First-principles data

HSE06 gives In3Al3Sb2As4 [P3m1] (-2% biaxial strain in the (11-20) plane) an out-of-plane strain ε_⊥ for the (11-20) orientation of 1.376 %.
PBEsol predicts that CdZn2S3 [P3m1] (+1.6% biaxial strain in the (11-20) plane) has an out-of-plane strain ε_⊥ for the (11-20) orientation of -1.325 %.
r2SCAN gives hcp iridium [P63/mmc] (+1.2% biaxial strain in the (11-20) plane) an out-of-plane strain ε_⊥ for the (11-20) orientation of -0.844 %.
r2SCAN gives CoCuIn3 [P3m1] (+3% biaxial strain in the (11-20) plane) an out-of-plane strain ε_⊥ for the (11-20) orientation of -2.520 %.
r2SCAN predicts that InGaO3 II (+1.6% biaxial strain in the (11-20) plane) has an out-of-plane strain ε_⊥ for the (11-20) orientation of -1.502 %.
r2SCAN gives LiNbO2 [P63/mmc] (+1.6% biaxial strain in the (11-20) plane) an out-of-plane strain ε_⊥ for the (11-20) orientation of -0.574 %.
r2SCAN gives wurtzite zinc selenide (+1% biaxial strain in the (11-20) plane) an out-of-plane strain ε_⊥ for the (11-20) orientation of -0.729 %.
r2SCAN gives La3YS6 [P3m1] (-0.5% biaxial strain in the (11-20) plane) an out-of-plane strain ε_⊥ for the (11-20) orientation of 0.601 %.